Calculated properties

* InWO₄ (Cmmm, #65): DFT (LDA) (remark: doubtful: it includes the strain energy of another functional's geometry) formation energy -2.17 eV per atom
* TiMoSeTe₃ (P3m1, #156): r²SCAN+rVV10 formation energy -0.57 eV per atom
* Sr₂Al₃Ge (P6̄m2, #187): optB86b-vdW (remark: doubtful: it includes the strain energy of another functional's geometry) formation energy -0.39 eV per atom
* KTaN₂ (I4̄2d, #122): PBEsol+SOC (remark: doubtful: it includes the strain energy of another functional's geometry) formation energy -0.97 eV per atom
* AgAuSn₂ (P4/mmm, #123): DFT (r2SCAN) formation energy 0.14 eV per atom
* TaNbN₂ (Pmm2, #25): DFT (PBEsol) (remark: doubtful: two programs disagree under PBEsol) formation energy -1.30 eV per atom
* MoAu6Zn (P4/mmm): DFT (LDA) (remark: doubtful: it includes the strain energy of another functional's geometry) formation energy 0.22 eV per atom
* LaRuRhP₂ (I4̄m2, #119): SevenNet-l3i5 (machine-learned potential) formation energy -1.09 eV per atom